At the r2SCAN+D3(BJ) level, TeSe<sub>3</sub>O<sub>8</sub> (Ama2) (uniaxial strain ε = -3% along [010]) shows a V/N of 15 A^3/atom. At the r2SCAN meta-GGA level, MgPd<sub>2</sub>Cu (P4/mmm) shows a V/N of 14 A^3/atom.